DFT results

Q: What does PET-MAD-S 1.6+D3(BJ) (machine-learned potential) give for Sc<sub>2</sub>CF<sub>2</sub> (R-3m, no. 166)?
A: The lowest optical phonon at the zone centre (negative if imaginary) is 175.5 cm⁻¹.

Q: What does HSE06 give for La2LiCuZn4 (Amm2)?
A: The density of states within about 0.2 eV of the Fermi level is 0.364 states/eV per atom.

Task: estimate the r2SCAN+D3(BJ) result for 1T-SnSSe (+3% [11-20] uniaxial strain, lateral dimensions fixed).
Answer: calculated smallest direct gap 1.580 eV

Q: What does HSE06 give for Bi<sub>2</sub>O<sub>3</sub> (Fdd2, no. 43)?
A: The calculated smallest direct gap is 2.644 eV.
Experiment gives Bi2O3 (β, tetragonal, P-421c) a band gap of 2.58 eV.

Q: What does AM05 give for RbCs<sub>2</sub>As (Fm-3m, no. 225)?
A: The Poisson's ratio (Hill average) is 0.356.

Q: What does r2SCAN give for HfIr2Ga (I4/mmm) (-2.4% biaxial strain in the (001) plane)?
A: The calculated band gap is 0.0 eV.

Task: estimate the HISS result for CdHg2ZnS4 (Amm2).
Answer: volume 24 Å³ per atom

Task: estimate the MS0 result for Hf<sub>3</sub>NbCN<sub>3</sub> (Pmmm, no. 47) (in the Hf<sub>3</sub>ZrCN<sub>3</sub> lattice).
Answer: density of states within about 0.2 eV of the Fermi level 0.296 states/eV per atom

Q: What does HSE12s give for MnFeSn<sub>2</sub> (Fm-3m, no. 225) (remark: without LO-TO splitting)?
A: The highest zone-center phonon is 134 cm⁻¹.

Task: estimate the r2SCAN result for LuMo2Si2 (I4/mmm).
Answer: formation energy -0.5 eV per atom

Q: What does r2SCAN give for Ga<sub>3</sub>AlP<sub>2</sub>As<sub>2</sub> (P3m1, no. 156) (under uniaxial strain of +0.8% in the [1-100] direction)?
A: The mean transverse strain is -0.170 %.

Task: estimate the r2SCAN result for ZnInGaSeS<sub>2</sub>Te (P1, no. 1).
Answer: density 4.731 g/cm³, mean distance to the nearest neighbour 2.396 Å, lattice constant a 5.780 Å, lattice constant b 5.784 Å, lattice constant c 6.680 Å and mean distance from Se to its 3 nearest neighbours 2.499 Å

Task: estimate the WC result for MgSiSe3 (R-3).
Answer: calculated band gap 0.8 eV

Task: estimate the HISS result for PdNiSn<sub>2</sub> (P4/mmm, no. 123).
Answer: calculated band gap 0.0 eV

Q: What does PBEsol give for TiCu<sub>4</sub>Al<sub>3</sub> (P4/mmm, no. 123)?
A: The bulk modulus is 138 GPa.

Task: estimate the LAK result for Nb2Co (I4/mmm).
Answer: volume 17 Å³ per atom